formula  space group  case  functional  remark  result
hydroxylated anatase TiO2(001) with 4.7 terminal OH/nm²  -  reaction O-H* + O-Ti(OiPr)3* → (O)2Ti(OiPr)2* + iPrOH (later ligand exchange; following O-H* + Ti(OiPr)4 → O-Ti(OiPr)3* + iPrOH; the grafted Ti is bonded to one O and one OH of the surface), 1.28 nm² slab cell  r2SCAN+rVV10  not checked against measurements  reaction energy ΔE_r to the isolated products 1.53 eV; best-site reaction energy, products separated 0.65 eV; ΔE_rxn (adsorbed products, before desorption) 0.09 eV; energy cost of desorbing the gaseous product from the surface 1.44 eV
BuSH adsorbed on bare Cu(111)  -  molecular adsorption, coverage 1.14 nm⁻²  rev-vdW-DF2  the same calculation in r2SCAN+rVV10 missed its lab check  adsorbate binding energy E_b (more negative = stronger binding) -0.93 eV
SiBr3CH3/C54-TiSi2(131) (Si/Ti-terminated, axis convention a < b < c)  -  -  r2SCAN+rVV10//rev-vdW-DF2  the same calculation in rev-vdW-DF2 missed its lab check  adsorption energy ΔE_ads (exothermic negative) -1.18 eV; energy of formation from CH4(g), SiH4(g), HBr(g) and H2(g) -3.53 eV
Ti  P63/mmc  S solute atom at an Ti lattice site near the I2 SF on (0001)  r²SCAN  not checked against measurements; the reference site may not be converged; a lower structure may be missing; this method probably overstates the magnetism  ΔE_seg (site adjacent to the fault plane, nearest position, negative = segregation favored) -0.298 eV
wurtzite AlN with Si on 12.5% of the cation sites and compensating vacancies on 4.17% of the cation sites  -  stress-free, one quasi-random Al40Si6N48 cell  r2SCAN+rVV10  -  calculated density 3.254 g/cm^3; ω_eff,⊥ of the polar phonons (⊥ c) 671 1/cm; effective polar phonon frequency for E ∥ c 608 1/cm
underdense amorphous InGaZnO4 of density 5.53 g/cm³  -  O atom (neighbours Zn at 1.93 Å (which has 3 O), Zn at 1.98 Å (4 O), Zn at 2.07 Å (5 O), In at 2.41 Å (6 O); 4.96 Å from the defect) at an O vacancy holding one H (charge 0; as H on metal; the missing O was bonded to 3 In and 1 Ga; nearest metals Ga at 1.9 Å, In at 2.6 Å, In at 2.6 Å, In at 3.2 Å and Ga at 3.2 Å)  r²SCAN  not checked against measurements; a learned potential made the glass; this form is never the stable one in HSE06  A_iso(¹⁷O) -24.6 MHz; ¹⁷O hyperfine principal value (smallest in magnitude) -10.0 MHz; intermediate-magnitude principal value of the ¹⁷O hyperfine tensor -10.2 MHz; principal ¹⁷O HFCC (largest in magnitude) -53.5 MHz
a-SiO2 with an OH site density of 4.1 sites/nm²  -  reaction [CHO2]* + HfCl4 → Cl* + [CHO2]HfCl3 at a full inhibitor layer of HCOOH (bound by HCOOH + OH* → CHO2* + H2O; 4.1 per nm²), less one molecule per cell,, 1.45 nm² supercell, gas pressure 10 Pa  transition-state theory on optB88-vdW//r2SCAN+rVV10  not checked against measurements; an unconfirmed saddle; one patch of a glass that a learned potential made; the slab has a lower form; with estimated vibrations  common logarithm of the forward reaction rate coefficient (per second, from the adsorbed state) at 250 °C 6.4
tetragonal (P42/nmc) Hf0.5Zr0.5O2 with La on 6.25% of the cation sites, Ga on 6.25% of the cation sites and compensating vacancies on 3.12% of the O sites  -  stress-free, one quasi-random Hf14Zr14La2Ga2O62 cell  r²SCAN  not checked against measurements; the tetragonal cell is distorted, and is tetragonal only on average; the cell is held, and may deform if free  ⟨ε_∞⟩ 4.78
an extra Ni atom in hydrogenated amorphous silicon nitride (SiN:H) with 20% H  -  charge 0, mean over cells' lowest sites  r²SCAN  not checked against measurements; the glass is a bond-switching model; the glass settled further in some cells  formation energy with μ_Ni = E(bulk Ni) 1.24 eV; solution energy relative to a free nickel atom -3.36 eV
Mg-doped polar orthorhombic Hf0.5Zr0.5O2 (Pca2₁) with Mg on 3.12% of cation sites and charge-compensating vacancies on 1.56% of O sites  -  (111) thin film, in-plane biaxial strain -2%, one Zr16Hf15MgO63 quasirandom supercell, homogeneous ferroelectric switching along the Pbcm path in which O²⁻ penetrates the cation planes  LDA  not checked against measurements  energy barrier for polarization reversal 129.9 meV per formula unit; end-point energy difference of the switching path (final minus initial) at fixed dopant arrangement 1.1 meV per formula unit; P_s along c (ΔP/2) 64.9 μC cm⁻²
I atom loss on electron ionization of gas-phase InOI (giving the loosely bound complex InO⁺ and 2e⁻)  -  -  PBE0-D3(BJ)//ωB97X-D3(BJ)  not checked against measurements  thermodynamic energy threshold E_thr at 0 K 11.04 eV
splitting of an adsorbed C2H6 molecule into 2 CH3 adspecies on Mo(321)  -  -  r2SCAN+rVV10//rev-vdW-DF2  the same calculation in rev-vdW-DF2 missed its lab check  E_a from the adsorbed reactant 1.56 eV; apparent activation energy relative to the gas-phase reactant 1.05 eV
gas-phase dissociation AlH2(SMe)⁺ → AlH(SMe) + H⁺  -  -  ωB97M-V//ωB97X-D3(BJ)  not checked against measurements  fragmentation energy at 0 K 8.08 eV
HfO2  Pca21  F interstitial defect  r2SCAN with HSE06 band edges  a lower state may be missing; the host's gap may be too narrow; the carriers probably lie mostly on the host's atoms  (+1/-1) level relative to the valence band maximum 1.59 eV; (+1/-1) level's depth below the conduction band minimum 4.50 eV
electron-attachment-induced fragmentation of vapor-phase OsO2Cl2 into OsOCl2⁻ and neutral O  -  -  ωB97M-V//ωB97X-D3(BJ)  not checked against measurements  thermodynamic energy threshold E_thr at 0 K 2.05 eV
single W atom on free-standing ML h-BN with an N-rich 5-7 tilt grain boundary (N-N bonds, misorientation 21.8°)  -  -  RPBE on r2SCAN+rVV10 geometries  the same calculation in r2SCAN+rVV10 missed its lab check; the highest hop lies on one face, not in the crossing  energy at the penetration transition state, referenced to the free atom 0.68 eV; transition-state energy of through-layer migration, adatom on the pristine layer as reference 0.56 eV
step Co(CH3C(O)CHC(CH2)O)* → Co* + CH3C(O)CHC(CH2)O* on the Al/Co-terminated CoAl(110) surface  -  -  harmonic transition-state theory on optB88-vdW//rev-vdW-DF2  the same calculation in rev-vdW-DF2 missed its lab check on barriers; the saddle has no imaginary mode on a rigid slab; the program warned about an electronic state  base-10 logarithm of the forward reaction rate constant in s⁻¹ at 200 °C 6.7; base-10 logarithm of the forward reaction rate constant in s⁻¹ at 300 °C 7.6; base-10 logarithm of the forward reaction rate constant in s⁻¹ at 400 °C 8.2
Si0.5Ge0.5(100)-(2×1), with one H on each dimer atom  -  etch step (*Ge)2Si(OH)2 + H2O(g) + H2O(g) → (*Ge)Si(OH)3 + *GeH + H2O(g) (H2O breaking the Si-Ge back bond, with a second H2O as the proton's relay; once the site has reacted with 1 H2O), at the Si that starts bonded to O at 1.64, O at 1.65, Ge at 2.38 and Ge at 2.39 Å, whose 2.38 Å bond breaks, 1.22 nm² cell  r2SCAN+rVV10  one random arrangement of the alloy; the saddle covers only part of the step  ZPE correction to E_a (adsorbed state → TS) -0.04 eV; ΔZPE (separated reactants → TS) 0.17 eV
H_i near the Al2O3/4H-SiC(0001) interface  -  4.9 Å into the amorphous Al2O3 from interface 1, the Si face, (0001), of 4H-SiC against Al2O3, bonded to 1 O at charge +1, bonded to 2 Al at charge -1, Fermi level at the VBM of 4H-SiC, against H2 molecules  HISS  one site in one model; its depth differs with its charge; not checked against measurements  formation energy, charge state -1 3.03 eV
silyl-transfer reaction IrCl3 + Si2H6 → Ir(SiH3)Cl2 + SiH3Cl in the gas phase  -  -  ωB97X-D3(BJ)  -  length of the reacting Ir–Cl bond in the first reactant 2.18 Å; Ir-Cl Mayer BO (reacting bond, reactant 1) 1.14; Hirshfeld partial charge on the Ir atom of the first reactant 0.28 e; r_Si–Si (reacting bond, reactant 2) 2.33 Å; second-reactant Si–Si Mayer bond order for the bond that reacts 0.95; q_Hirshfeld(Si) at the reaction site in reactant 2 0.2 e
initially bare Ru(0001), after adsorbing 11.9 Cl per nm²  -  reaction 1/2 Cl2(g) → Cl(surface), 0.76 nm² cell  rev-vdW-DF2//r2SCAN+rVV10  r2SCAN+rVV10 missed its lab check  average reaction energy from zero to this coverage -1.84 eV; mean reaction energy between 7.9 nm⁻² and this coverage -1.05 eV
gaseous AgH  -  name: silver monohydride  ωB97M-V//ωB97X-D3(BJ)  not checked against measurements  vertical ionization potential 9.25 eV; IE_ad 9.20 eV; vertical EA 0.40 eV; adiabatic electron affinity EA_ad 0.46 eV; VDE of the anion 0.47 eV
ferroelectric Pca2_1 Hf0.5Zr0.5O2(001) film sandwiched between Mo(110) electrodes under short-circuit conditions  -  8 cation planes thick, ordered alloy, bcc Mo strained to fit the film, abrupt single-domain model, polarization counted from cubic fluorite, with W in place of all the outermost cations and 1 O added for each outermost cation at its top interface, polarized away from the top interface  PBEsol with a finer k-mesh on r2SCAN+rVV10 geometries  the same calculation in HSE06 missed its lab check; the film became distorted at an interface  electron Schottky barrier height with polarization pointing away from the interface 1.92 eV; electron Schottky barrier height with polarization pointing toward the interface 1.24 eV; p-type SBH (polarization away from the interface) 2.14 eV; hole barrier height for polarization directed toward the interface 2.82 eV
reaction SiH3OC(CH3)(CHC(CH3)(O))* → SiH2OC(CH3)(CHC(CH3)(O))* + H* on Sc/Si-terminated ScSi(010) (axes c < a < b)  -  -  harmonic transition-state theory on rev-vdW-DF2  this method missed its lab check on barriers; the program warned about an electronic state; it probably has a faster way to split  lg(k_rev/s⁻¹) at 300 °C, site-normalised, unit coverages 7.8